First-principles data

| Compound | System | Functional | Remark | Trap energy ET − EV for the +2/+1 transition, with respect to the a-InGaZnO₄ valence band [eV] |
|---|---|---|---|---|
| C_O-H complex near the a-SiO₂/a-InGaZnO₄ interface | a-InGaZnO₄ side of interface 2, d = 2.2 Å | TASK | one site in one model; a metastable level in HSE06; includes a wider rearrangement of the stack; the same calculation in HSE06 missed its lab check | 1.43 |